When Se on O's site in monoclinic ZrO2 (P21/c) (charge +3, spin 1/2, on the O site with 3 Zr at a mean 2.09 Å, about C1 symmetry) is calculated with PBEsol on HSE06 geometries (remark: this charge is never the stable one), the N↑ − N↓ summed over all O atoms is 0.48 electrons, the N↑ − N↓ summed over all Se atoms is 0.43 electrons and the N↑ − N↓ summed over all Zr atoms is 0.09 electrons.
When perovskite SrZrO3 with 1 Sc for Zr and 1 F for O in 8 formula units (lowest arrangement found, stress-free, space group P1, pseudocubic axes a ≤ b ≤ c, single domain at 0 K and fixed strain) is calculated with DFT-LDA (remark: the same calculation in r2SCAN+rVV10 missed its lab check), the smallest principal component of the static permittivity tensor is 26.8, the middle eigenvalue of ε<sub>static</sub> is 29.6 and the static dielectric constant ε<sub>s</sub> (largest principal component) is 31.9.
When the reaction Hf(NH2)* + 3 F* → Hf vacancy + HfF3(NH2)(g) at a top Hf atom (originally bonded to 6 F; already out on the surface, 6.3 Å from its lattice site) on fluorinated monoclinic HfO2(-111), with 18.3 F per nm² (in a rebuilt form of the surface, 1.31 nm² cell) is calculated with rev-vdW-DF2//r2SCAN+rVV10 (remark: not checked against measurements; the surface has many rebuilt forms, and lower ones may exist; the surface is metastable, as it has a lower form), the energy required for desorption of the etch product is 2.31 eV.
We ran HSE06 on r2SCAN geometries on an O atom (bonded to 4 Zn; 3.95 Å from the defect) at an O vacancy (charge +2; the missing O was bonded to 3 In and 1 Zn; nearest metals In at 2.0 Å, Zn at 2.3 Å, In at 2.4 Å, In at 2.7 Å and In at 3.5 Å) in amorphous In-Zn mixed oxide with a molar In-to-Zn ratio of 1:3 (remark: such values missed their lab check; a learned potential made the glass; includes a lasting rearrangement of the glass) and found that its nuclear quadrupole coupling constant C_Q of ¹⁷O is 2.61 MHz.
We ran harmonic transition-state theory on RPBE//rev-vdW-DF2 on the splitting of surface-bound SiH<sub>4</sub> into surface-bound SiH<sub>3</sub> and H on the molybdenum (110) surface already carrying 2.3 cyclopentadienyl ligands per square nanometer (1.75 nm² of surface per periodic cell) (remark: an adsorbed state may be short-lived; it may split as it lands) and found that its log10 of the rate constant of the forward reaction in s⁻¹ at 200 °C is 12.8, its log10 of the rate constant of the forward reaction in s⁻¹ at 300 °C is 12.8 and its log10 of the rate constant of the forward reaction in s⁻¹ at 400 °C is 12.8.
We ran r2SCAN meta-GGA on an O atom (bonded to 3 In; 3.82 Å from the defect) at an O vacancy (charge +2; the missing O was bonded to 3 In and 1 Ga; nearest metals In at 2.4 Å, In at 2.4 Å, Ga at 2.5 Å, In at 2.6 Å and Ga at 3.1 Å) in amorphous In-Ga oxide (In:Ga = 1:1) (remark: such values missed their lab check; a learned potential made the glass; includes a lasting rearrangement of the glass) and found that its nuclear quadrupole coupling constant C_Q of ¹⁷O is 3.22 MHz and its asymmetry parameter of the nuclear quadrupole interaction is 0.61.
When a Zn atom (bonded to 5 O at 1.98 to 2.36 Å) in amorphous In-Zn mixed oxide with a molar In-to-Zn ratio of 5:1 (defect-free, melt-quenched sample 6) is calculated with r2SCAN meta-GGA (remark: such values missed their lab check; a learned potential made the glass), the ⁶⁷Zn NMR quadrupolar coupling parameter C_Q is -24.4 MHz and the asymmetry parameter of the nuclear quadrupole interaction is 0.88.
When a Zn atom (bonded to 4 O at 1.92 to 2.03 Å) in amorphous Ga-Zn mixed oxide with a molar Ga-to-Zn ratio of 1:2 (defect-free, melt-quenched sample 4) is calculated with r2SCAN meta-GGA (remark: such values missed their lab check; a learned potential made the glass; the sign means little, as η is near 1), the ⁶⁷Zn NMR quadrupolar coupling parameter C_Q is 16.9 MHz and the asymmetry parameter of the nuclear quadrupole interaction is 0.94.
We ran DD-r2SCAN on the point defect Fe<sub>Ti</sub> in anatase (TiO<sub>2</sub>) (N↑ − N↓ equivalent to 5 μB at q = -1 and 4 μB at q = -2) (remark: the host also self-traps holes; such values missed their lab check) and found that its vertical emission energy for radiative hole capture at charge state -2 is 3.27 eV.
We ran LAK on r2SCAN geometries on an O atom (bonded to 1 In and 2 Ga; 3.80 Å from the defect) at an O vacancy (charge +2; the missing O was bonded to 1 In, 1 Ga and 1 Zn; nearest metals Zn at 1.7 Å, Ga at 1.9 Å, In at 2.3 Å, Ga at 3.5 Å and Ga at 3.8 Å) in amorphous In-Ga-Zn oxide (In:Ga:Zn = 2:3:1) (remark: such values missed their lab check; a learned potential made the glass; the sign means little, as η is near 1) and found that its nuclear quadrupole coupling constant C_Q of ¹⁷O is -5.31 MHz.
We ran DD-RSH-CAM on the point defect Se<sub>F</sub> in fluorite CaF<sub>2</sub> (remark: a further charge may be stable; the carriers may be the host's own; a charge may not be stable; this method missed its lab check) and found that its most positive thermodynamically stable charge state is 5 e.
We ran HSE06 ΔSCF on r2SCAN+rVV10 geometries on a V atom (in Cl2OV; bonded to O and 2 Cl, and to 2 O of the surface) of the adsorbed product of the step O-H* + VOCl3 → O-VOCl2* + HCl on hydroxylated (-111) surface of monoclinic HfO<sub>2</sub> with 2.3 terminal and 2.3 bridging OH groups per nm² (adsorbed at an areal density of 0.76/nm²) (remark: not checked against measurements; the product may have lower forms; less sure, as electrons probably drifted into a level that the hole pulls down; less sure for a transition metal in a compound) and found that its shift in vanadium 2p3/2 binding energy from that of vanadium bonded to O and 3 Cl in VOCl<sub>3</sub> vapour is -1.89 eV.
When the dissociation of adsorbed Si<sub>3</sub>H<sub>8</sub> into adsorbed SiH<sub>3</sub>SiH<sub>2</sub>SiH<sub>2</sub> and H on the Br-covered, Si-terminated Mo<sub>3</sub>Si(110) surface (7.4 Br nm⁻²) (1.35 nm² of surface per periodic cell) is calculated with rev-vdW-DF2 (remark: not checked against measurements; it may split as it lands), the reaction energy E<sub>rxn</sub>, non-interacting separate adsorbates is 0.23 eV.
When an O atom (bonded to 1 Ga and 2 Zn; 2.53 Å from the defect) at interstitial H (charge -1; as H on metal; nearest metals Ga at 1.6 Å, Ga at 1.8 Å, Ga at 2.8 Å, In at 3.0 Å and Ga at 3.2 Å) in amorphous In-Ga-Zn-O (In:Ga:Zn = 1:2:1) is calculated with HSE06 on r2SCAN geometries (remark: such values missed their lab check; a learned potential made the glass; usually not the lowest form at this charge), the nuclear quadrupole coupling constant C_Q of ¹⁷O is 5.89 MHz.
We ran LAK on r2SCAN geometries on an O atom (bonded to 3 Ga; 3.57 Å from the defect) at interstitial H (charge -1; as H on metal; nearest metals Ga at 1.7 Å, Zn at 1.8 Å, Ga at 2.8 Å, Ga at 3.0 Å and Ga at 3.1 Å) in amorphous In-Ga-Zn-O (In:Ga:Zn = 1:4:1) (remark: such values missed their lab check; a learned potential made the glass; usually not the lowest form at this charge) and found that its nuclear quadrupole coupling constant C_Q of ¹⁷O is 5.27 MHz.
When Si at the Σ5 (310)[001] symmetric tilt grain boundary in bcc Ta (most stable site, one solute atom per 1.04 nm²) is calculated with r2SCAN meta-GGA, the nearest Ta neighbor distance of the Si solute is 2.64 Å, the Bader partial charge of the Si impurity atom is -1.43 e and the site volume of the Si solute from Voronoi tessellation is 15.8 Å³.
When O-deficient, Ca-doped monoclinic Hf<sub>0.5</sub>Zr<sub>0.5</sub>O<sub>2</sub> (P21/c), 6.25% of cation sites holding Ca and 3.12% of O sites empty for charge neutrality (epitaxially strained to the (111) plane of the polar phase at +2% biaxial strain, in its own lowest-energy orientation, single Hf<sub>15</sub>Zr<sub>15</sub>Ca<sub>2</sub>O<sub>62</sub> SQS) is calculated with DFT-LDA (remark: not checked against measurements), the ΔE vs. polar Pca21 film is -3.3 meV per formula unit.
We ran HISS on B on Si's site with added H near the interface of HfO2 on Si(001) (3.1 Å into the Si from interface 1, the upper (001) face of Si against HfO2) (remark: one site in one model; not checked against measurements) and found that its binding energy E<sub>b</sub> referenced to an isolated H atom, positive for a bound state, with the defect charge unchanged at -1 is 1.07 eV.
We ran r2SCAN+rVV10//rev-vdW-DF2 on Rh(CH<sub>2</sub>CHCHCH)* → Rh* + CH<sub>2</sub>CHCHCH* on the Rh(100) surface (remark: this method puts whole depositions too far uphill) and found that its reaction energy E<sub>rxn</sub>, non-interacting separate adsorbates is -0.06 eV.
We ran r2SCAN meta-GGA on F on O's site next to N on O's site in HfSiO4 (I41/amd) (charge 0) (remark: such values missed their lab check) and found that its initial-state O 1s core-level binding-energy shift relative to the perfect crystal, averaged over 2 atoms 2.5 Å from the defect center is 0.06 eV, its initial-state O 1s core-level binding-energy shift relative to the perfect crystal, averaged over 2 atoms 2.6 Å from the defect center is -0.03 eV, its initial-state O 1s core-level binding energy shift relative to the pristine crystal for an atom 3.0 Å from the defect center is 0.06 eV, its initial-state O 1s core-level binding energy shift relative to the pristine crystal for an atom 3.3 Å from the defect center is -0.02 eV, its initial-state O 1s core-level binding-energy shift relative to the perfect crystal, averaged over 2 atoms 3.8 Å from the defect center is 0.08 eV and its initial-state O 1s core-level binding-energy shift relative to the perfect crystal, averaged over 2 atoms 3.9 Å from the defect center is -0.10 eV.
We ran r2SCAN meta-GGA on a F<sub>i</sub>-v<sub>Ge</sub> pair in Ge (at the measured lattice, charge -1, C1 but nearly Cs symmetry, atom: the defect's F, with 1 Ge as neighbours) (remark: the ground state's spin is unsure; a nearby empty level may soften the modes too much; another spin is lower in r2SCAN) and found that its largest wavenumber from the one-atom partial Hessian (rest of the lattice frozen) is 518 cm-1, its Einstein wavenumber along the intermediate principal axis (all other atoms fixed) is 112 cm-1 and its Einstein wavenumber along the softest principal axis (all other atoms fixed) is 103 cm-1.
We ran r2SCAN ΔSCF on an O atom (neighbours Ga at 1.77 Å (which has 3 O), Zn at 1.96 Å (4 O), In at 2.19 Å (5 O); 3.48 Å from the defect) at an O vacancy (charge +2; the missing O was bonded to 1 Ga and 2 Zn; nearest metals Zn at 2.2 Å, Ga at 2.7 Å, Zn at 2.8 Å, Zn at 3.0 Å and Ga at 3.5 Å) in amorphous InGaZnO4 (cooled at 3 K/ps) (remark: not checked against measurements; a learned potential made the glass; includes a lasting rearrangement of the glass; without the cell's charged background, about 0.2 eV higher per unit of positive charge) and found that its O 1s binding energy relative to the average for oxygen in the defect-free film is 0.61 eV.
We ran HSE06 hybrid DFT on a N<sub>O</sub>-Ga<sub>In</sub> pair in bixbyite In<sub>2</sub>O<sub>3</sub> (charge 0, spin 1/2, on the In site with 6 O at a mean 2.19 Å, about C1 symmetry, nucleus: O with 4 In at 2.15 to 2.22 Å, 2.88 Å from the atom with the most spin) and found that its principal component of A(¹⁷O) with the smallest absolute value is -2.72 MHz, its oxygen-17 hyperfine interaction tensor eigenvalue with the middle absolute value is -3.08 MHz, its largest-magnitude principal value of the ¹⁷O hyperfine tensor is -18.5 MHz and its core-polarisation term of the isotropic ¹⁷O HFCC is 4.09 MHz.
We ran r2SCAN ΔSCF on r2SCAN+rVV10 geometries on a C atom (in C6H18N3Ti; bonded to 3 H and N; one of 2 alike) of the adsorbed product of the step N-Ti(NEtMe)3* + NH3 → N-Ti(NH2)(NEtMe)2* + HNEtMe (earlier: Ti(NEtMe)4 binds at N-H and loses NEtMe as HNEtMe) on TiN(111) with a complete NH monolayer at the would-be N positions (adsorbed at an areal density of 1.08/nm²) (remark: its lab check passed, but had no case like this; an idealized termination; the product may have lower forms; the hole is probably overscreened in this small cell) and found that its E<sub>B</sub>(C 1s) (E<sub>F</sub> = 0, calibrated to one experimental line) is 285.91 eV.
We ran r2SCAN meta-GGA on diffusion of interstitial Cr in TiB<sub>2</sub> (#191) and found that its QTAIM charge of Cr in the ground-state configuration is 0.23 e, its m_Cr, lowest-energy state is 0 μ_B, its relaxation volume Ω<sub>rel</sub> of the lowest-energy state is 17.1 Å³, its shortest Cr-Ti distance in the lowest-energy state is 1.76 Å and its shortest Cr-B distance in the lowest-energy state is 1.97 Å.
We ran r2SCAN+rVV10 on an O atom (in O2; bonded to O; accepting an H bond from N) of reacted O3 (split into H2NO (with NH2 from the slab, with no bond to the surface) and O2 (on Si)) on low-cristobalite SiO<sub>2</sub>(101) covered with NH<sub>2</sub> at an areal density of 4.9 nm⁻² (adsorbed at an areal density of 0.61/nm²) (remark: one of several forms of this termination; the surface is metastable, as it has a lower form; other products may be lower) and found that its oxygen–oxygen bond length is 1.42 Å, its accepted H-bond length (H···acceptor, N donor) is 2.01 Å and its height h above the top non-H atom of the adsorbate-free slab is 0.8 Å.
When a ferroelectric o-phase (Pca21) Hf<sub>0.5</sub>Zr<sub>0.5</sub>O<sub>2</sub> (001) layer between two grounded Mo (110) contacts (8 cation planes thick, ordered alloy, bcc Mo strained to fit the film, abrupt single-domain model, polarization counted from cubic fluorite, with V in place of all the outermost cations and 1/2 O added for each outermost cation at its top interface, at the top electrode) is calculated with LDA on r2SCAN+rVV10 geometries (remark: the same calculation in r2SCAN+rVV10 missed its lab check; sensitive to spin; includes any change in the interface's bonding), the change in the interfacial barrier E<sub>C</sub> − E<sub>F</sub> on ferroelectric switching (P away from minus toward the electrode) is -0.08 eV.
When Ge (Fd-3m) with Be on 0.781% of the Ge sites (3.4×10²⁰ cm⁻³) (periodic array of neutral dopants, at the undoped r2SCAN lattice, no spin-orbit coupling, conduction band edge taken at L) is calculated with LAK on r2SCAN geometries (remark: not checked against measurements), the calculated undoped band-gap energy E<sub>g0</sub> is 0.754 eV.
When a Ge<sub>Si</sub>-C<sub>Si</sub> pair in beta-Si<sub>3</sub>N<sub>4</sub> (#176) (energetically preferred configuration in each charge state) is calculated with HSE06 hybrid DFT (remark: not checked against measurements), the ΔV<sub>rel</sub> (q = -1, E<sub>F</sub> = E<sub>V</sub>) is 0.0 Å³ and the defect relaxation volume in charge state -1 at E<sub>F</sub> = E<sub>CBM</sub> is -2.2 Å³.
When RuSi (#221) (constant hydrostatic P = 4 GPa, tension ∥ [100], other σ<sub>ij</sub> relaxed, σ and ε referenced to the state under P alone) is calculated with r2SCAN meta-GGA, the lowest phonon frequency at 7.5% tensile strain (small-supercell wavevectors, translational modes excluded, negative if imaginary) is 1.90 THz.
When the step HfF4* + SiI3* → HfF3* + SiFI3* on the Si-terminated (210) facet of HfSi (axes b < c < a) is calculated with r2SCAN+rVV10//rev-vdW-DF2 (remark: this method puts whole depositions too far uphill; an adsorbate has partly split), the reaction energy E<sub>rxn</sub>, non-interacting separate adsorbates is 1.08 eV.
When the reaction As-As + HF → As-F + H-As of one molecule with one As-As bond in As<sub>2</sub>Se<sub>3</sub> glass (one bond, 2.55 Å, low-TS site, attacked As: 2 Se, 1 As, leaving As: 2 Se, 1 As, at 101° and 103° to the bond) is calculated with r2SCAN+rVV10 (remark: this method missed its lab check on reaction energies; a learned potential made the glass), the E(product) − E(empty glass) − E(free molecule) is 0.06 eV.